{"formula": "m-zirconium(IV) oxide", "case": "substitutional Si on the Zr site complexed with substitutional Sr on the Zr site, charge -1, spin 1/2, about C1 symmetry, nucleus: Zr with 7 O at 2.08 to 2.27 Å, 2.27 Å from the atom with the most spin", "xc": "DD-PBE0 on HSE06 geometries", "remark": "this charge is never the stable one", "C_Q(⁹¹Zr) [MHz]": -35.4, "Voronoi spin population of the atom [electrons]": -0.015}
{"formula": "gaseous Mo(HCOO)CpCl2", "xc": "ωB97M-V//ωB97X-D3(BJ)", "remark": "the singlet is spin-contaminated, so the true gap may be twice this", "E_S − E_T [kJ/mol]": 26.9}
{"formula": "Ge(100) (2×1) surface with two H per dimer, one on each dimer atom", "case": "reaction Ge-H* + GaMe3 → Ge-GaMe2* + CH4 (ligand exchange on a hydrogen-ended surface), in-plane supercell area 1.28 nm²", "xc": "rev-vdW-DF2//r2SCAN+rVV10", "remark": "not checked against measurements", "ΔE‡ (from the adsorbed state) [eV]": 0.81, "E_TS − E(separated reactants) [eV]": 0.37, "backward barrier from the adsorbed products [eV]": 1.64, "ΔE‡_overall, largest rise from any state to a subsequent one, desorption step included [eV]": 0.81}
{"formula": "lone Pt adatom on Cl/Si(111) with every first-layer Si atom bearing one Cl", "xc": "HSE06//r2SCAN+rVV10", "remark": "the same calculation in r2SCAN+rVV10 missed its lab check on barriers; the adatom is metastable, as it's lower once it enters or rearranges the surface; it may sink or react before it hops; it lies within the top layers, so is no ordinary adatom; the saddle lies beneath the surface", "activation energy for adatom hopping along the easiest direction [eV]": 0.440}
{"formula": "bare (-111) surface of monoclinic HfO2", "case": "band of the antisymmetric N-C stretch of CH3 bonded to N (mixed with the rock of CH3 bonded to N; the higher in wavenumber of 2 such; one mode per cell) at the reacting site after the step SiMe2(NMe2)2 → SiMe2(NMe2)* + NMe2*, 1.3 nm² per periodic cell", "xc": "r2SCAN+rVV10", "remark": "such values missed their lab check in r2SCAN+rVV10; the product may have lower forms", "harmonic frequency [cm^-1]": 1159}
{"formula": "InAl3As4", "sg": "P-43m", "case": "Pd on Al's site, an ordered alloy", "xc": "DD-RSH-CAM", "luminescence band width at 300 K for capture of an electron by the defect with charge 0 [eV]": 0.24}
{"formula": "reaction TiCl4* + SiH3* → TiCl3* + SiH3Cl* on Si/Ti-terminated C54-TiSi2(131) (axes a < b < c)", "xc": "rev-vdW-DF2", "remark": "this method missed its lab check; the saddle has no imaginary mode on a rigid slab; the barrier may be too low, as DFT didn't follow the whole path", "transition-state energy relative to the separately adsorbed reactants [eV]": 1.31}
{"formula": "Al(C2H5)3 on Cl-precovered (8.8 nm⁻²) Al-terminated γ-TiAl(110)", "case": "slab cell with a surface area of 1.37 nm²", "xc": "RPBE//rev-vdW-DF2", "remark": "the same calculation in rev-vdW-DF2 missed its lab check on clean surfaces; the surface itself rearranges; the layer rearranges into a lower form than its reference; an adsorbed state may be short-lived; it may split as it lands; the search may have missed a lower arrangement of the layer; may include a further rebuilding of the surface; the layer is metastable; it binds differently on the clean surface", "adsorption energy difference from the bare surface (positive if weaker) [eV]": 0.35}
{"formula": "NiSi", "sg": "Pnma", "case": "Ir migration by the vacancy mechanism, on Ni's site, paired with a vacancy of Ni, axes b < a < c", "xc": "r2SCAN meta-GGA", "remark": "this method missed its lab check", "activation energy for diffusion with a frozen-in vacancy concentration [eV]": 2.93}
{"formula": "Co(0001) with 4.8×10¹⁴ Cl/cm² on its terrace", "case": "etch step *CoCl + *Cl → CoCl2(g) (the Co is an adatom, and takes Cl from the terrace), 0.84 nm² slab cell", "xc": "r2SCAN+rVV10", "remark": "the open-shell product is less sure", "ZPE(separated products) − ZPE(reactants) [eV]": -0.02}
{"formula": "aqueous complexation reaction [Ir(H2O)6]³⁺ + C2H4NO2⁻ = [Ir(C2H4NO2)(H2O)4]²⁺ + 2 H2O", "case": "ligand, in any protonation state: glycinate", "xc": "r2SCAN-D4/SMD//B3LYP-D4 with no outer waters", "remark": "the same calculation in ωB97M-V/SMD missed its lab check; the method's mean absolute error on like measurements is 10.1 log units", "log10 of the stability constant at 25 °C": 32.2}
{"formula": "LaCl2⁺ + NiPr2 dissociation channel of isolated LaCl2(NiPr2)⁺", "xc": "ωB97M-V//ωB97X-D3(BJ)", "remark": "not checked against measurements", "ΔE_diss(0 K) [eV]": 2.45}
{"formula": "amorphous oxide of In and Ga in the atomic ratio 1:2", "case": "Ga atom (bonded to 4 O; 2.87 Å from the defect) at an O vacancy (charge +2; the missing O was bonded to 2 Ga; nearest metals Ga at 2.2 Å, Ga at 2.7 Å, Ga at 2.9 Å, In at 3.4 Å and In at 3.5 Å)", "xc": "r2SCAN meta-GGA", "remark": "not checked against measurements; a learned potential made the glass; without the cell's charged background, about 0.2 eV higher per unit of positive charge; with the core hole its sign may differ", "initial-state chemical shift of the Ga 1s binding energy from its mean in the defect-free film [eV]": 0.76, "change in the atom's initial-state Ga 1s binding energy on introducing the defect [eV]": 0.62}
{"formula": "dinickel silicide (Ni2Si)", "sg": "Pnma", "case": "vacancy-mediated Li diffusion, at a Ni lattice site with a paired Ni vacancy, cell axes ordered b < a < c", "xc": "PBEsol on r2SCAN geometries", "remark": "the same calculation in r2SCAN missed its lab check", "activation energy for diffusion with a frozen-in vacancy concentration [eV]": 1.31}
{"formula": "uncovered (111) face of palladium", "case": "O atom (bonded to 3 Pd of the surface) of reacted O3 (split into O2 (on Pd) and O (on Pd)), surface coverage 0.95 nm⁻²", "xc": "r2SCAN+rVV10", "remark": "other products may be lower", "minimum O–Pd bond distance to the substrate [Å]": 1.97, "longest adsorbate–surface O–Pd bond [Å]": 1.98, "height above the topmost non-hydrogen atom of the adsorbate-free surface [Å]": 1.1}
{"formula": "TiN", "sg": "Fm-3m", "case": "adsorbed atomic N on the (100) surface, unreconstructed, with the step along [010], on the vicinal (501) surface with terraces 10.5 Å wide, one N per 8.4 Å of step, with N at the step, bonded to 1 N of the terrace, 1 Ti of the terrace and 1 Ti of the step's edge", "xc": "GGA-PBEsol", "remark": "not checked against measurements; on a coarse k-mesh; may be a saddle", "energy above the most favorable binding site at the step [eV]": 1.74}
{"formula": "Re-substituted InGaZnO4 (R3m, 11.1% of the In sublattice, 1.4×10²¹ cm⁻³)", "case": "crystalline, separate Ga and Zn layers, periodic dopants (q = 0), undoped r2SCAN cell, w/o SOC", "xc": "HSE06 on r2SCAN geometries", "remark": "this method missed its lab check", "calculated band gap change of the undoped host at the same electron concentration in a jellium background [eV]": -0.130, "upward shift of the absorption onset energy (pristine host, same electron density, uniform neutralising background) [eV]": 1.257, "optical effective mass of the undoped host with the same number of electrons added in a jellium background [m₀]": 0.443, "unscreened free-carrier plasma energy of the undoped crystal with as many electrons and a uniform neutralising background [eV]": 2.06}
{"formula": "4H-SiC", "sg": "P63mc", "case": "Al on Si's site next to Mg on Si's site, 4H polytype, charge -1, spin 1, on the hexagonal site of Si and the quasi-cubic site of Si, about Cs symmetry", "xc": "HSE06 hybrid DFT", "remark": "such values missed their lab check; not corrected for spin contamination", "spin-spin contribution to the zero-field splitting D [MHz]": 1868, "spin-spin ZFS parameter abs(E_SS) [MHz]": 457}
{"formula": "polar orthorhombic (Pca21) HfO2 with Sr on 6.25% of the cation sites and compensating vacancies on 3.12% of the O sites", "case": "(111) film at -2% biaxial strain, one quasi-random Hf30Sr2O62 cell, uniform polarization reversal with the polar and spacer layers swapping roles", "xc": "r2SCAN+rVV10", "remark": "not checked against measurements", "energy barrier for polarization reversal [meV per formula unit]": 77.8, "relative energy of the reversed state (initial state = 0, dopants not redistributed) [meV per formula unit]": 66.8, "spontaneous polarization P_s (half the switched charge along c) [μC/cm2]": 48.3, "out-of-plane P_s [μC/cm2]": 28.8}
{"formula": "Al substituting for W adjacent to V_Se in free-standing monolayer 2H-WSe2", "xc": "HSE06 hybrid DFT", "remark": "not checked against measurements", "formation energy when neutral (from fcc Al, bcc W and solid Se) [eV]": 4.40}
{"formula": "SiO2 (amorphous, surface OH: 4.1 nm⁻²)", "case": "band of the antisymmetric N-C stretch of CH3 bonded to N (mixed with the rock of CH3 bonded to N; one mode per cell) at the reacting site before the step O-H* + (O)2Hf(C5H5)(NMe2)* → (O)3Hf(C5H5)* + HNMe2 (earlier: HfCp(NMe2)3 binds at O-H and loses NMe2 as HNMe2, then the grafted group loses NMe2 as HNMe2 to another O-H), 1.5 nm² per periodic cell", "xc": "r2SCAN+rVV10", "remark": "such values missed their lab check in r2SCAN+rVV10; one small patch, and a learned potential made the glass", "harmonic frequency [cm^-1]": 1158, "harmonic freq. (deuterated, H → D) [cm^-1]": 1150}
{"formula": "amorphous oxide of In and Zn in the atomic ratio 1:5", "case": "In atom (bonded to 5 O at 2.10 to 2.19 Å), non-defective cell, melt-quench realization 4", "xc": "r2SCAN meta-GGA", "remark": "such values missed their lab check, which had only other elements; a learned potential made the glass", "¹¹⁵In nuclear quadrupole coupling constant (C_Q) [MHz]": 128, "electric field gradient asymmetry parameter": 0.59}
{"formula": "ordered Hf0.5Zr0.5O2", "sg": "Pc", "case": "substitutional Al on the Hf site complexed with substitutional Ta on the Hf site, polar orthorhombic phase, Hf and Zr in alternate (001) planes, charge 0, atom: Al with 6 O at 1.89 to 2.14 Å, part of the defect", "xc": "PBEsol ΔSCF on r2SCAN geometries", "remark": "such values missed their lab check, which had only other elements", "Al 2p core-level binding energy shift relative to substitutional Al on the Hf site in charge state -1 [eV]": 0.04}
{"formula": "NH2/NH-terminated β-Si3N4(0001) (6.0 and 6.0 nm⁻², respectively)", "case": "reaction N-H* + Ta(OEt)5 → N-Ta(OEt)4* + EtOH (first ligand exchange), A_cell = 1.50 nm²", "xc": "r2SCAN+rVV10", "remark": "not checked against measurements", "E_ads before reaction (negative = bound) [eV]": -1.46, "ΔE_rxn (separated reactants → separated products) [eV]": -0.19, "reaction energy from isolated reactants to adsorbed products (before desorption) [eV]": -0.78, "desorption energy of the gas-phase product [eV]": 0.59}
{"formula": "HBr-mediated W–O bond scission in the WO3 model cluster WO2(OH)-OWO2OH in water", "case": "3 extra explicit H2O, [preassociated etchant] = 1 M, via initial coordination of the entering group to the metal", "xc": "LC-ωPBE-D3(BJ)/SMD//B3LYP-D4", "remark": "this method missed its lab check; includes the metal's uptake of water; the metal may hold too few waters; forms with a further bridge, which can be much lower, were left out", "G_rel of the reactant complex (RC) at 25 °C, with the infinitely separated reactants set to zero [kJ/mol]": -22.1, "Gibbs energy of activation Δ‡G for TS1 measured from the isolated reactants (formation of the W-Br bond, 25 °C) [kJ/mol]": -14.8, "Gibbs free energy of the first intermediate (bond intact, new non-water ligand on the metal) relative to the separated reactants at 25 °C [kJ/mol]": -40.1, "Gibbs free energy of TS2 (2 H transfers) relative to the separated reactants at 25 °C [kJ/mol]": 17.4, "Gibbs free energy of the second intermediate (bond intact, new non-water ligand on the metal) relative to the separated reactants at 25 °C [kJ/mol]": -20.4, "Gibbs energy ΔG of the W–O bond-breaking transition state TS3 at 25 °C referenced to infinitely separated reactants [kJ/mol]": 12.5}
{"formula": "gallium monoarsenide (GaAs)", "case": "substitutional Zn on the Ga site complexed with a missing As atom, charge -1, spin 1/2, about Cs symmetry, nucleus: Zn with 3 As at 2.39 to 2.40 Å, part of the defect, 4.12 Å from the atom with the most spin", "xc": "HSE06 hybrid DFT", "remark": "this charge is never the stable one", "quadrupole coupling constant of ⁶⁷Zn [MHz]": 53.4, "asymmetry parameter η": 0.03, "Voronoi spin population of the atom [electrons]": 0.005, "integrated d spin density inside the atomic PAW sphere [electrons]": 0.001}
{"formula": "intermetallic IrAl", "sg": "Pm-3m", "case": "vacancy-mediated K diffusion, Al-site substitutional–vacancy pair, vacancy also on the Al site", "xc": "RPBE on r2SCAN geometries", "remark": "not checked against measurements; an upper bound; activation energies built on it missed their lab check", "barrier to long-range 3D migration [eV]": 1.98, "highest saddle-point energy for solute jumps, relative to the most stable solute–vacancy pair [eV]": 1.07}
{"formula": "amorphous oxide of In and Zn in the atomic ratio 5:1", "case": "Zn atom (neighbours O at 1.94, 2.04, 2.11 and 2.43 Å; H at 1.75 Å; nearest metal In at 3.07 Å; 1.75 Å from the defect) at an O vacancy with one H 3.4 Å away (charge -1; as H on metal; the missing O was bonded to 3 In and 1 Zn; the metals nearest to the vacant site are In at 1.7 Å, In at 2.0 Å, In at 2.4 Å, In at 2.5 Å and Zn at 3.7 Å)", "xc": "r2SCAN meta-GGA", "remark": "such values missed their lab check; a learned potential made the glass; the structure isn't a minimum in HSE06; it may ionize in a larger cell; metals trap two of the electrons, and in HSE06 such forms are almost never as stable as charge +1", "⁶⁷Zn quadrupolar coupling constant C_Q [MHz]": -22.3, "electric field gradient asymmetry parameter": 0.81}
{"formula": "the reaction SiH2I2* → SiH2I* + I* on Si-terminated tetragonal WSi2(112) precovered with 12.9 O per nm²", "case": "1.24 nm² cell", "xc": "RPBE//rev-vdW-DF2", "remark": "the surface itself rearranges; it may split as it lands; may include a further rebuilding of the surface; only an estimate, as no saddle converged; the reactant is unbound in this method, so this means little", "transition-state energy relative to the adsorbed reactant [eV]": 1.82}
{"formula": "near-interfacial V_O in an amorphous ZrO2/Al2O3 bilayer, both layers amorphous", "case": "a-Al2O3 side of interface 1, d = 0.1 Å", "xc": "TASK", "remark": "one site in one model; a metastable level in HSE06; the same calculation in HSE06 missed its lab check", "ε(+1/0) − E_VBM, a-ZrO2 [eV]": 2.92}
{"formula": "the reactant complex of the gas-phase ligand exchange TaH3I2 + BH3 → TaH4I + BH2I", "case": "singlet", "xc": "PBE0-D3(BJ)//ωB97X-D3(BJ)", "remark": "not checked against measurements", "enthalpy change from the free reactants at 298 K [kJ/mol]": -226.3}
{"formula": "amorphous SiOCN with 11% H (modelled as Si40O40N18C10H14)", "case": "reaction Si-N + H2S → Si-SH + H-N of one molecule with one Si-N bond, at one 1.72 Å bond picked for a low transition state, with the attacked Si bonded to 1 O and 3 N, and the leaving N to 1 H and 2 Si at angles of 116° and 116° to the bond", "xc": "r2SCAN+rVV10", "remark": "this method missed its lab check on reaction energies; the glass is a bond-switching model; the attacked bond doesn't fully break", "Gibbs energy of reaction Δ_rG (25 °C, all partial pressures 1 bar) [eV]": 0.60, "Gibbs energy of reaction Δ_rG (400 °C, all partial pressures 1 bar) [eV]": 1.21, "Gibbs energy of reaction Δ_rG (900 °C, all partial pressures 1 bar) [eV]": 1.99}